compound & space group & system & functional & remark & result \\
\hline
AlN(10$\bar{1}$0) with NH$_2$ on every surface Al and H on every surface N, one per atom & - & reaction N-AlMe2* + NH3 + NH3 → N-AlMe(NH2)* + CH4 + NH3 (co-reactant's ligand exchange; following N-H* + AlMe3 → N-AlMe2* + CH4; the grafted Al is bonded to one N and one NH2 of the surface), 0.93 nm² slab cell & transition-state theory on HSE06-D3(BJ)//r2SCAN+rVV10 & r2SCAN+rVV10 missed its lab check on barriers; a higher saddle may lie on the way & log10(k/s⁻¹) from the adsorbed state at 100 °C -16.6; log10(k/s⁻¹) from the adsorbed state at 200 °C -10.8; log10(k/s⁻¹) from the adsorbed state at 300 °C -7.0; log10(k/s⁻¹) from the adsorbed state at 400 °C -4.3 \\
cristobalite-like germanium diselenide & I$\bar{4}$2d & Al$_{Ge}$ & DD-RSH-CAM & - & nearest-neighbour Al–Se distance, charge state +1 2.29 Å; Al dopant offset from the lattice site at q = +1 0.74 Å; nearest-neighbour Al–Se distance, charge state -1 2.38 Å; Al dopant offset from the lattice site at q = -1 0.00 Å \\
reaction Mo(C6H6)2* → Mo(cyclo[CCHCHCHCHCH])(C6H6)* + H* on Mo(110) precovered with 4.6 H per nm² & - & simulation cell of 1.75 nm² in the surface plane & RPBE//rev-vdW-DF2 & any barrier to entering the layer is left out & apparent activation energy relative to the gas-phase reactant 0.72 eV \\
a rearranged form of bare β-Ga2O3(010), after adsorbing 10.2 HBr per nm² & - & 1.37 nm² cell & r2SCAN+rVV10 & a rebuilt layer, which a real surface needn't reach; from a provisional projection & avg. ICOHP (O–Ga back bonds, intact), before modification, surface O binding 1 added H -5.57 eV; avg. ICOHP (O–Ga back bonds, intact), after modification, surface O bound to 1 added H -5.14 eV \\
Zr(NMe2)4 adsorbed on α-quartz SiO2(0001) with 9.7 geminal silanols per nm² & - & coverage 0.70 per nm², reacted: ZrC8H25N4 (with H from the surface, on O) & r2SCAN+rVV10 & this method missed its lab check; other products may be lower & energy of reactive adsorption from the gas phase, negative for exothermic adsorption -2.19 eV \\
InGaZnO$_4$ in the amorphous state & - & O atom (bonded to 1 In, 1 Ga and 2 Zn; 3.10 Å from the defect) at interstitial H (charge -1; as a hydroxyl; nearest metals Ga at 2.6 Å, Zn at 2.6 Å, Zn at 2.7 Å, In at 3.0 Å and Ga at 3.2 Å) & LAK on r2SCAN geometries & such values missed their lab check; a learned potential made the glass; it may ionize in a larger cell; metals trap two of the electrons, and in HSE06 such forms are almost never as stable as charge +1; includes a lasting rearrangement of the glass & ¹⁷O quadrupolar coupling constant C_Q -2.63 MHz \\
La/V co-substituted anatase TiO$_2$ with 1 La and 1 V on the Ti sublattice per 8 f.u. & - & energetically most favorable arrangement found, stress-free cell (P1), referred to ideal anatase axes with a ≤ b, mechanically clamped single-domain response at 0 K & DFT (PBEsol) & the same calculation in r2SCAN+rVV10 missed its lab check; a very soft mode makes the permittivity uncertain along one axis; functionals disagree over twofold along one direction; functionals give different space groups; the cell is polar, so this may be a frozen ferroelectric's response & lowest principal static dielectric constant 22.3; principal static dielectric constant ε$_2$ (ε$_1$ ≤ ε$_2$ ≤ ε$_3$) 36.2; largest eigenvalue of the static dielectric tensor 321 \\
reaction Zr(CH3NCH2)* → Zr* + CH3NCH2* on Si-terminated ZrSi2(021) (axes c < a < b) & - & - & harmonic transition-state theory on r2SCAN+rVV10//rev-vdW-DF2 & the same calculation in rev-vdW-DF2 missed its lab check on barriers & log10 k$_{fwd}$ (s⁻¹) at 200 °C -0.2; log10 k$_{fwd}$ (s⁻¹) at 300 °C 2.0; log10 k$_{fwd}$ (s⁻¹) at 400 °C 3.5; log10 of the site-normalized backward rate constant in s⁻¹ at unit coverages, 300 °C 3.9 \\
monoclinic zirconia & - & Pd$_{Zr}$, most stable geometry for each charge state & HSE06 hybrid DFT & the supercell may bias an open shell's anisotropy; not checked against measurements & dΔE_f/dε for (001) in-plane biaxial strain (positive in tension), q = -1, ε$_F$ = 0 at the VBM -48 meV/%; linear coefficient of E$_f$(ε) for uniaxial stress in the [100] direction, ε > 0 in tension, charge state -1, ε$_F$ at the VBM -59 meV/% \\
HfBr3 & P63/mcm & - & optB88-vdW//rev-vdW-DF2 & not checked against measurements; has imaginary modes; open d shells are described poorly without a U & G$_f$ at 200 °C vs. solid Hf and Br$_2$ gas at 1 bar (harmonic) -1.325 eV/atom; G$_f$ at 300 °C vs. solid Hf and Br$_2$ gas at 1 bar (harmonic) -1.267 eV/atom; G$_f$ at 400 °C vs. solid Hf and Br$_2$ gas at 1 bar (harmonic) -1.210 eV/atom \\
the aqueous cleavage of the In-N bond of In(OH)F(H2O)-NHIn(OH)2(H2O) (a cluster model of InN) by HF2⁻ & - & 3 further explicit waters, etchant at 1 mol/L, a path on which the metal first binds the new group & PBE0-D3(BJ)/SMD//B3LYP-D4 & this method missed its lab check; the metal has fewer neighbors than in many solids, so may react far more easily than its film; the metal may hold too few waters; ωB97M-V's barriers on metals are below measured ones; forms with a further bridge, which can be much lower, were left out & largest free energy barrier at 25 °C measured from the reactants or any preceding minimum 70.0 kJ/mol; log₁₀(k$_{TST}$/s⁻¹) per bond (25 °C, [etchant] = 1 M) 0.5 \\
freestanding (100) film of cubic-phase CeO$_2$ (fluorite, space group Fm-3m) with a thickness of 8 cation layers & - & bare surfaces & r2SCAN on r2SCAN+rVV10 geometries & not checked against measurements & surface energy σ (mean of both faces) 1.68 J/m2; energy relative to the bulk cubic (fluorite, Fm-3m) phase 386.3 meV per cation; magnitude of the vacuum-level offset between the two faces 0.01 eV \\